DFT results

- ottemannite tin sesquisulfide (No. 62): r2SCAN+rVV10 r2SCAN-BTE phonon thermal conductivity at 300 K, maximised over all directions 4.51 W/(m K)
- delafossite copper gallium oxide (No. 166), temperature: 300: HSE06 hybrid DFT lattice thermal conductivity (LTC) along the highest-LTC direction, HSE06-BTE, 300 K 44.38 W/(m K), direction-averaged LTC in the isotopically pure limit at 300 K (phonon BTE at the HSE06 level) 31.46 W/(m K), HSE06-BTE ratio of four-phonon to total scattering for heat-conducting modes at T = 300 K 9.1 %, HSE06 BTE mean free path Λ50 at 50% thermal conductivity accumulation at 300 K 140.9 nm, HSE06 lattice thermal conductivity in the a direction at 300 K from the phonon BTE 24.20 W/(m K), lattice thermal conductivity along the b axis at 300 K from the Boltzmann transport equation with HSE06 24.20 W/(m K)
- tetragonal CoMn2O3 (No. 131): r2SCAN+U shear modulus μ 18 GPa, modulus of elasticity 52 GPa
- orthorhombic AlGeY (No. 63): r2SCAN, with independent particles Im(ñ) of the film at 365 nm 3.10, film refractive index at 365 nm 2.87